First-principles data

* non-crystalline In₂O₃, O atom (neighbours In at 2.06 Å (which has 6 O), In at 2.11 Å (6 O), In at 2.17 Å (5 O)), defect-free quenched configuration #3, spectral broadening 1 eV, measured ZnO peak used as the energy calibration standard: r²SCAN with half a core hole (remark: not checked against measurements; a learned potential made the glass) maximum cross-section σ_max of the 1st of 3 O K-edge absorption peaks 1.14 Mb, X-ray absorption cross-section σ at the 2nd of 3 O K-edge peaks 0.72 Mb, σ_peak (O K-edge XAS, peak 3 of 3) 0.79 Mb